Simulation summary

## Ruddlesden-Popper phase Sr3Ti2O7, (001) film at +2% biaxial strain, space group Cmc21
DFT-PBEsol results
remark: not checked against measurements; functionals give different space groups
strain energy relative to the stress-free cell: 97.3 meV per formula unit
mean in-plane stress (positive if tensile): 4.3 GPa

## bare CoSi2(111), ending in a Si-Co-Si trilayer, etch step SF6(g) → 3 F (each on 1 Si) + SF3 (near the surface, with no covalent bond to it), where the SF3 is held as a cation (SF6 breaking its S-F bond), 1.10 nm² cell
r2SCAN+rVV10 results
remark: not checked against measurements
activation barrier (from the adsorbed state): 0.62 eV
transition-state energy (relative to the separated reactants): 0.42 eV
reverse barrier: 4.88 eV
overall barrier (largest rise from any state to a later one): 0.62 eV

## adsorbate-free Mo (110) facet, O atom (bonded to C, and to Mo of the surface) of intact adsorbed RuCpEt(CO)2, areal coverage of 0.89 per square nanometer
r2SCAN+rVV10 results
bond length O-C: 1.26 Å
bond length O-Mo (to the surface): 2.18 Å
height above the adsorbate-free surface's top heavy atom: 2.2 Å

## ligand redistribution NbCl5(g) + AlH3(g) → NbHCl4(g) + AlH2Cl(g)
r2SCAN-D4//ωB97X-D3(BJ) results
remark: not checked against measurements
reaction enthalpy at 298 K: -53.4 kJ/mol

## hydroxylated α-cristobalite SiO2(101) (4.9 OH/nm², single silanols), etch step (*CH2)(*O)2SiF + HF(g) + NH3(g) → (*CH2)(*O)SiF2 + *OH + NH3(g) (HF breaking the Si-O back bond, with NH3 as the proton's relay; CH2 in place of one of the site's O neighbours), 1.63 nm² slab model
HSE06-D3(BJ)//r2SCAN+rVV10 with a CCSD(T) cluster correction results
remark: r2SCAN+rVV10 missed its lab check on barriers; a better way to the gas may need less; a lower adsorbed state, with the proton already passed, may exist
overall barrier (largest rise from any state to a later one, desorption included): 1.57 eV

## gas-phase ion-pair formation e⁻ + SnCl2(OEt) → SnCl2⁻ + OEt⁺ (rearranged) + e⁻
PBE0-D3(BJ)//ωB97X-D3(BJ) results
remark: not checked against measurements
thermochemical threshold energy at 0 K: 6.03 eV

## monoclinic HfO2 (P2_1/c), (Mg_Hf–V_O) defect complex, charge -1, spin 1/2, on the O site with 3 Hf at a mean 2.08 Å, about C1 symmetry, nucleus: O with 3 Hf at 2.08 to 2.21 Å and 1 Mg at 2.33 Å, 4.43 Å from the atom with the most spin
DD-PBE0 on HSE06 geometries results
isotropic ¹⁷O hyperfine coupling a: -14.2 MHz
axial ¹⁷O hyperfine coupling b (A∥ = a + 2b): -4.08 MHz
quadrupole coupling eQVzz/h of ¹⁷O: 1.49 MHz
net spin on the atom (in its Voronoi cell): 0.050 electrons

## H_i near the a-Al2O3/a-InGaZnO4 interface, host a-InGaZnO4, depth from interface 2: 1.7 Å, bonded neighbors: 1 O at q = +1, 1 In at q = -1
HISS results
remark: one site in one model; one charge is only metastable; the glass itself may hold the carrier; the same calculation in HSE06 missed its lab check
transition level above valence band of amorphous InGaZnO4 (+1/-1): 3.89 eV

## the gas-phase dissociative electron attachment e⁻ + AlCpCl → AlCl⁻ + Cp
PBE0-D3(BJ)//ωB97X-D3(BJ) results
remark: not checked against measurements
thermochemical threshold energy at 0 K: 1.47 eV

## bare (0001) face of cobalt, reaction CoCp2 → Co(C5H5)* + C5H5* (CoCp2 = bis(cyclopentadienyl)cobalt) at a full inhibitor layer of bis(dimethylamino)dimethylsilane (bound by SiMe2(NMe2)2 → SiC6H17N2* + ½ H2; 0.7 per nm²), slab cell with a surface area of 1.47 nm²
rev-vdW-DF2//r2SCAN+rVV10 results
remark: not checked against measurements; the inhibitors move aside, over an unknown barrier
reaction energy (from the separated reactants to the adsorbed products): -2.57 eV

## one Ag atom on free-standing monolayer 1H-WS2 with two neighbouring empty S columns
rev-vdW-DF2 on r2SCAN+rVV10 geometries results
remark: the same calculation in r2SCAN+rVV10 missed its lab check
binding energy (at its deepest site, against the free atom, positive if bound): 2.33 eV
energy relative to the free atom (at the transition state for passing through): 1.22 eV
energy relative to an adatom on the pristine sheet (at its deepest site): -1.75 eV
energy relative to an adatom on the pristine sheet (at the transition state for passing through): 1.80 eV

## threefold-coordinated Ga with a dangling bond, bonded to two As and one O, near the interface of Al2O3 on the Ga-terminated GaAs(001) surface, 0.8 Å into the GaAs from interface 1, the upper cation-terminated (001) face of GaAs against Al2O3, total charge +1, reaction: Ga-H → bare Ga + H in a nearby bond
hybrid DFT (HSE06) results
remark: one path at one site in one model; the bonds that change differ from those named; the products have a lower arrangement; not checked against measurements
reverse barrier: 0.20 eV